{"compound": "Fe adatom on free-standing phosphorene", "method": "rev-vdW-DF2", "most stable charge state for EF at midgap [e]": 0.00}
{"compound": "gas-phase formation of MoH(O)F3 and SiHCl2F from MoOF4 and SiH2Cl2 via ligand exchange", "method": "ωB97X-D3(BJ)", "r(Mo–F) of the reacting bond in the first reactant [Å]": 1.84, "Mayer's bond order for the reacting molybdenum-fluorine bond in the first-listed reactant": 0.90, "Hirshfeld partial charge on the Mo atom of the first reactant [e]": 1.13, "bond distance d(Si–H) (reactant 2, reacting bond) [Å]": 1.47, "MBO(Si–H) for the reacting bond in the second reactant": 0.94, "Hirshfeld atomic charge q(Si) in the second reactant [e]": 0.35}
{"compound": "amorphous InGaZnO4 with 6.9 OH per nm²", "system": "MoO2Cl2 adsorbed, 1.16 nm² cell", "method": "HSE06-D3(BJ)//r2SCAN+rVV10", "remark": "not checked against measurements; one patch of a glass that a learned potential made; the adsorbed molecule has a nearly broken bond; the slab has a lower form", "E_ads of the molecule (negative = bound) [eV]": -2.06}
{"compound": "(1 1 0)-oriented CuAl2 surface", "space_group": "I4/mcm", "system": "outer planes as cut: Al/Al2/Al/Cu2 at depths of 0.0/1.4/2.7/3.5 Å, axes: 6.0 × 6.0 × 4.9 Å", "method": "r2SCAN+rVV10//rev-vdW-DF2", "remark": "not checked against measurements", "work function φ [eV]": 4.33}